Computed values

[r²SCAN] amorphous InGaZnO4 cooled from the melt at 3 K/ps, In atom (bonded to 5 O; 2.69 Å from the defect) at interstitial H (charge +1; as a hydroxyl; nearest metals In at 2.5 Å, In at 2.7 Å, In at 2.7 Å, Zn at 2.7 Å and Ga at 2.7 Å) (remark: such values missed their lab check, which had only other elements; a learned potential made the glass): quadrupole coupling C_Q of ¹¹⁵In = 369 MHz, field-gradient asymmetry η = 0.80
[HSE06 on r2SCAN geometries] non-crystalline In–Ga–Zn oxide with [In]:[Ga]:[Zn] = 3:1:2, In atom (bonded to 6 O; 3.86 Å from the defect) at an O vacancy holding one H (charge +1; as H on metal; the missing O was bonded to 3 In and 1 Zn; nearest metals Zn at 1.8 Å, In at 2.1 Å, In at 2.5 Å, In at 2.6 Å and Zn at 3.6 Å) (remark: such values missed their lab check, which had only other elements; a learned potential made the glass): quadrupole coupling C_Q of ¹¹⁵In = -286 MHz